First-principles data

formula  case  functional  remark  result
initial complex of SiH2F2 with AlH3 on the gas-phase ligand-exchange pathway to SiH3F + AlH2F  multiplicity = 1  r2SCAN-D4//ωB97X-D3(BJ)  not checked against measurements  enthalpy minus the summed enthalpies of the isolated reactants, all at 298 K -42.0 kJ mol⁻¹
gallium zinc oxide (amorphous, 5 Ga per 1 Zn)  O atom (bonded to 2 Ga and 2 Zn; 2.78 Å from the defect) at an O vacancy with one H 2.9 Å away (charge -1; as H on metal; the missing O was bonded to 3 Ga; the metals nearest to the vacant site are Ga at 1.6 Å, Ga at 1.6 Å, Ga at 2.1 Å, Ga at 3.4 Å and Ga at 3.4 Å)  r²SCAN  not checked against measurements; a learned potential made the glass; metals trap two of the electrons; without the cell's charged background, about 0.2 eV higher per unit of positive charge; with the core hole its sign may differ  initial-state O 1s core-level shift (CLS) from the mean O binding energy in the defect-free film 0.04 eV; O 1s BE shift (initial state only, same atom, defective minus pristine) -0.09 eV